Si2N2O (Cmc21), interstitial H, charge 0, spin 1/2, about Cs symmetry, nucleus: N with 3 Si at 1.72 to 1.73 Å, 2.92 Å from the atom with the most spin, mean of 2 alike by HSE06 (remark: this charge is never the stable one) => principal ¹⁴N hyperfine value (smallest in size) -0.12 MHz, principal ¹⁴N hyperfine value (middle in size) -0.13 MHz, principal ¹⁴N hyperfine value (largest in size) 1.36 MHz, core-polarization part of the isotropic ¹⁴N hyperfine coupling -0.31 MHz
(P, N) co-doped rutile TiO2 with 1 P replacing Ti and 1 N replacing O in 8 formula units, lowest arrangement found, stress-free, space group P1, the ideal rutile cell's axes a ≤ b, single domain at 0 K and fixed strain by LDA (remark: the same calculation in r2SCAN+rVV10 missed its lab check; the cell is polar, so this may be a frozen ferroelectric's response; undoped rutile TiO2 comes out much too soft) => lowest principal static permittivity 50.2, middle principal static permittivity 65.5, highest principal static permittivity 79.0
rock salt Al0.67Sc0.33N with Zn on 6.25% of the cation sites and compensating vacancies on 2.08% of the N sites, stress-free, one quasi-random Al29Sc16Zn3N47 cell by r2SCAN+rVV10 => volume per cation site 18.94 Å³
OH-terminated amorphous SiO2 (4.1 OH nm⁻²), reaction FC6H4NH2 → C6H5FN* + H* (by N-H scission, opening one of the surface's Si-O bonds), 1.45 nm² cell, gas at 10 Pa by transition-state theory on HSE06-D3(BJ)//r2SCAN+rVV10 (remark: r2SCAN+rVV10 missed its lab check on sticking probabilities; one patch of a glass that a learned potential made; the product can fall back, so it assumes a further step that takes 1 s; the slab has a lower form; with estimated vibrations) => log10 of the net rate per site in s⁻¹, ignoring competing reactions (150 °C) -10.6, log10 of the net rate per site in s⁻¹, ignoring competing reactions (250 °C) -10.0, log10 of the net rate per site in s⁻¹, ignoring competing reactions (350 °C) -10.7, log10 of the net rate per site in s⁻¹, ignoring competing reactions (450 °C) -11.3
one Mo atom on a free-standing trigonal-prismatic (1H) TaS2 monolayer missing one S atom from its upper face, at the transition state for passing through by rev-vdW-DF2 => height above the sheet's mid-plane -0.92 Å, Bader charge of Mo 0.81 e, Hirshfeld moment of Mo 0.00 μB, net spin moment 0 μB, shortest Mo-S distance 2.36 Å, shortest Mo-Ta distance 2.67 Å
gas-phase electron-impact dissociative ionization GeH2(SiH3) + e⁻ → GeH2⁺ (weakly bound complex) + SiH3 + 2e⁻ by r2SCAN-D4//ωB97X-D3(BJ) (remark: not checked against measurements) => thermochemical threshold energy at 0 K 11.08 eV
amorphous phase of In-Ga-Zn-O with 4:2:3 cation stoichiometry, O atom (neighbours In at 2.11 Å (which has 5 O), In at 2.14 Å (6 O), In at 2.18 Å (5 O); 2.56 Å from the defect) at an O vacancy (charge +2; the missing O was bonded to 1 In, 2 Ga and 1 Zn; nearest metals In at 2.2 Å, Ga at 2.2 Å, Ga at 2.4 Å, Zn at 3.1 Å and Ga at 3.2 Å) by HSE06 ΔSCF on r2SCAN geometries (remark: not checked against measurements; a learned potential made the glass; the structure isn't a minimum in HSE06; without the cell's charged background, about 0.2 eV higher per unit of positive charge) => core-level O 1s binding-energy shift (relative to its element's mean in the defect-free film) 0.15 eV
the gas-phase dissociation RhCl(CO)⁻ → RhCl⁻ + CO by ωB97M-V//ωB97X-D3(BJ) (remark: not checked against measurements; spin-contaminated) => dissociation energy at 0 K 2.90 eV
aqueous cleavage of the Hf-O bond of Hf(OH)3-OTi(OH)3 (a cluster model of doped or mixed HfO2) by H3PO4, 3 further explicit waters, etchant at 1 mol/L, a path on which the metal first binds the new group by ωB97M-V/SMD//B3LYP-D4 (remark: this method missed its lab check; the change with temperature is unreliable; the metal has fewer neighbors than in many solids, so may react far more easily than its film; the metal may hold too few waters; ωB97M-V's barriers on metals are below measured ones; forms with a further bridge, which can be much lower, were left out) => Gibbs energy barrier at 80 °C (largest rise from the reactants or any minimum reached first) 87.4 kJ/mol, log10 of the Eyring rate per bond in s⁻¹ (80 °C, 1 mol/L of etchant) -0.1, Gibbs energy barrier at 160 °C (largest rise from the reactants or any minimum reached first) 89.7 kJ/mol, log10 of the Eyring rate per bond in s⁻¹ (160 °C, 1 mol/L of etchant) 2.1
amorphous In-Ga oxide (In:Ga = 3:1), O atom (neighbours Ga at 1.86 Å (which has 3 O), In at 2.09 Å (5 O), In at 2.43 Å (6 O); 2.89 Å from the defect) at interstitial H (charge -1; as H on metal; nearest metals Ga at 1.5 Å, Ga at 3.0 Å, In at 3.0 Å, Ga at 3.1 Å and Ga at 3.2 Å) by r2SCAN ΔSCF (remark: not checked against measurements; a learned potential made the glass; usually not the lowest form at this charge; without the cell's charged background, about 0.2 eV higher per unit of positive charge) => core-level O 1s binding-energy shift (relative to its element's mean in the defect-free film) -0.56 eV
OH-terminated amorphous TiO2 (4.1 OH nm⁻²), reaction O-H* + Hf(NMe2)4 → O-Hf(NMe2)3* + HNMe2 (Hf(NMe2)4 = tetrakis(dimethylamido)hafnium) at a full inhibitor layer of pyridine (bound by pyridine + H* → C5H6N*; 1.4 per nm²), 1.46 nm² cell, gas at 10 Pa by transition-state theory on HSE06-D3(BJ)//r2SCAN+rVV10 (remark: not checked against measurements; from a constrained structure, not a true saddle; includes a rearrangement of the surface; one patch of a glass that a learned potential made; the reference layer relaxed to a lower form; with estimated vibrations) => log10 of the reverse rate constant in s⁻¹ (250 °C) 4.1
gas-phase reaction HfCl4 + Si(OCH3)(OSiH3)3 → Hf(OSi(OSiH3)3)Cl3 + CH3Cl, second reactant: a molecular model of a methoxy group; surface modeled: silica by PW6B95-D3(BJ)//ωB97X-D3(BJ) (remark: not checked against measurements) => reaction enthalpy at 298 K -41.9 kJ/mol